PBEsol ΔSCF on r2SCAN+rVV10 geometries predicts that a surface Mo atom (bonded to 10 Mo, and to Zn of the adsorbate; level with the adsorbate-free surface's top heavy atom; one of 3 alike) beside reacted ZnMe2 (split into CH3Zn (on Mo) and CH3 (on Mo)) on clean Mo(110) surface (coverage 0.89 per nm²) (remark: its lab check passed, but had no case like this; other products may be lower) has a Mo 3d5/2 BE (vs. EF, one-point calibration to experiment) of 227.63 eV and an EB(Mo 3d5/2) − EB(substrate Mo 3d5/2) of -0.27 eV.